| formula | space group | case | functional | remark | result |
|---|---|---|---|---|---|
| 4H-SiC | - | carbon self-interstitial paired with a phosphorus atom occupying a silicon lattice site (C<sub>i</sub>–P<sub>Si</sub>), minimum-energy configuration at every charge state | DFT-HSE06 | not checked against measurements | relaxation volume (charge 0) 9.6 Å³; slope of the formation energy with tensile biaxial strain in the (001) plane (charge 0) -364 meV/%; slope of the formation energy with tensile strain under uniaxial stress along [100] (charge 0, minimum over orientations) -228 meV/%; slope of the formation energy with tensile strain under uniaxial stress along [100] (charge 0, maximum over orientations) 24 meV/% |
| monoclinic HfO2 | P21/c | Sn on Hf's site next to Y on Hf's site, in its lowest form at each charge | DFT-HSE06 | not checked against measurements | relaxation volume (charge +1, Fermi level at the valence band top) 10.1 Å³; relaxation volume (charge +1, Fermi level at the conduction band bottom) 10.1 Å³ |